At the r2SCAN+rVV10 level, Hf1 In6 S8 [Fm-3m] shows a difference in %R between polarizations (λ = 633 nm) of 0 points and a redness minus yellowness (a* − b*) of -9.0. At the r²SCAN level, Ba2 N3 V1 [Cmce] shows a V/N of 18.5 Å3/atom. At the GGA-PBEsol level, Sc2HfAu6 [I4/mmm] shows a D_calc of 14.98 g cm⁻³, a ΔE vs. competing phases of 5 meV/atom and a Fermi-level density of states of 0.33 per eV per atom. According to r²SCAN, Ag1 Al3 O12 Si3 Tl2 [P3] has a total magnetic moment per atom of 0.00 μB per atom. At the HSE level, Cu3 Na1 Se4 Ti1 [P-421m] shows a formation energy per atom of -0.82 eV/atom. According to r2SCAN, for the best-conducting or the mean polarisation, C1 Mg12 N1 O13 Ti3 [P3m1] (wavelength: 555, thickness: 200) has a lowest plasmon energy for the most conductive or the average polarisation of 1.67 eV. According to r²SCAN, Au2 Be3 Pd1 [P4mm] has a total magnetic moment per atom of 0.00 μB per atom. At the phonons at Γ and the response to a field (r2SCAN+rVV10) level, As1 Au3 S3 [P-43m] shows a static dielectric constant used in AMSET of 5.5 and an effective polar-optical-phonon (POP) energy of 24 meV. At the r²SCAN level, the (0001) surface of Cl1 Na4 [R-3m] shows an E_vac − E_F of 2.82 eV. At the r2SCAN+rVV10 level, F3 Ta1 [Pm-3m] shows a largest atomic magnetic moment of 0.89 Bohr magnetons, a magnetization of 0.33 T, a magnitude of the spin polarisation P at the Fermi energy of 100 % and an energy of the lowest non-ferromagnetic order relative to the ferromagnetic state of 16 meV per magnetic atom. At the r²SCAN level, C1 Cl1 Y3 [C2/m] shows a compression modulus of 71 GPa. According to r2SCAN+U+rVV10, the (110) surface of Cu1 La3 O6 [P2/m] has an IP of 5.46 eV.